First-principles data

1. MgNiO₂ (Pmmm), manganese on the nickel site (MnNi), 1 out of 8: r²SCAN substitutional energy -1.36 eV